DFT results

crystal, system, functional, remark, energy of the heaped or upright form less the flat-lying form [eV]
"a 2-atom Au cluster on TiN(111), with a full layer of NH in the places of the next N", unreacted with the surface, GGA-PBEsol, the same calculation in r2SCAN+rVV10 missed its lab check; an idealized termination, -0.44
Sn_3 on hydroxylated α-Al2O3(0001) (15.3 bridging OH nm⁻²), not reacted with the substrate, rev-vdW-DF2, the same calculation in r2SCAN+rVV10 missed its lab check; may include a change of the surface itself; the flat form isn't level, -0.10